First-principles data

r²SCAN gives Na substituting for Ba in cubic BaCl2 in Fm-3m (1 in 8) a calculated max. energy gap near EF of 5.672 eV and a calculated highest occupied to lowest unoccupied eigenvalue gap of 0.000 eV.
optB88-vdW predicts that a neutral missing Ga atom (v_Ga) (site 1 of 2) in InGa2P3 in P6_3mc (calculated in a cell of 36 atoms) (remark: doubtful) has a calculated max. energy gap near EF of 0.501 eV.